Computed values

r²SCAN+rVV10 predicts that an 8-layer stack of BN in Ab Bc Ca Ab Bc Ca Ab Bc stacking (stacking order: bottom → top, anions: uppercase) (remark: not checked against measurements) has a layer-projected weight of the valence band maximum (VBM) on layer 6 from the bottom of 0.00 %, a layer-projected weight of the valence band maximum (VBM) on layer 7 from the bottom of 0.00 %, a layer-projected weight of the valence band maximum (VBM) on layer 8 from the bottom of 0.00 %, a CBM energy at the M point referenced to the top-surface vacuum level of -1.074 eV, a proportion of the conduction-band-edge state localised in layer 1 from the bottom of 0.00 % and a proportion of the conduction-band-edge state localised in layer 2 from the bottom of 0.00 %.
HSE06 on r²SCAN+rVV10 geometries predicts that 6L-WSe$_2$ in the AbA–BcB–CaC–AbA–BcB–CaC stacking configuration (stacking order: bottom → top, anions: uppercase) (remark: not checked against measurements) has a layer-projected weight of the valence band maximum (VBM) on layer 6 from the bottom of 14 %, an E$_{CBM}$(0.56 Γ→K) − E$_{vac}$ (top side) of -3.749 eV, a proportion of the conduction-band-edge state localised in layer 1 from the bottom of 22 %, a proportion of the conduction-band-edge state localised in layer 2 from the bottom of 36 %, a proportion of the conduction-band-edge state localised in layer 3 from the bottom of 27 % and a proportion of the conduction-band-edge state localised in layer 4 from the bottom of 12 %.
HSE06 on r²SCAN+rVV10 geometries predicts that a 6-layer stack of InSe in AbbA BccB CaaC AbbA BccB CaaC stacking (stacking order: bottom → top, anions: uppercase) (remark: not checked against measurements) has a layer-projected weight of the valence band maximum (VBM) on layer 6 from the bottom of 6 %, an E$_{CBM}$ at Γ w.r.t. the vacuum above the top surface of -4.467 eV, a proportion of the conduction-band-edge state localised in layer 1 from the bottom of 8 %, a proportion of the conduction-band-edge state localised in layer 2 from the bottom of 16 %, a proportion of the conduction-band-edge state localised in layer 3 from the bottom of 22 % and a proportion of the conduction-band-edge state localised in layer 4 from the bottom of 23 %.